Computed values

Hf3Ta4NbC8 in P2/m, no. 10, Si_C defect (next to 3 Hf, 1 Nb and 2 Ta), 1/16 substitution by GGA-PBEsol → DOS within ~0.4 eV of EF 0.291 states/eV per atom
Zr2V3Ir in R-3m, no. 166 by HSEsol → average volume per atom 16.0 Å³/atom